According to PBEsol, the band of the antisymmetric Si-O stretch of O bonded to Mg and two Si (mixed with the bend of OH bonded to Si; 2 modes per cell) at the reacting site before the step Mg-O-H* + HfCl4 → Mg-O-HfCl3* + HCl (earlier: MgCp2 binds at O-H and loses Cp as CpH, then H2O replaces the grafted group's Cp with OH, releasing CpH) on α-cristobalite SiO2(101) surface with 4.9 single silanol groups per nm² (1.6 nm² cell) (remark: not checked against measurements; other bonds also changed, which the equation doesn't show; rough, from few k-points) has an absolute IR intensity A per cell (E ∥ surface, both directions summed) of 760 km/mol.